zinc-blende GeSi (F-43m), interstitial H, ordered model, charge +1
functional: PBEsol
distance from H to Si (the nearest Si): 1.58 Å
distance from H to Ge (the nearest Ge): 1.70 Å
distance from H to Ge (the 2nd to 4th nearest Ge): 3.10 Å
distance from H to Si (the 2nd to 4th nearest Si): 3.14 Å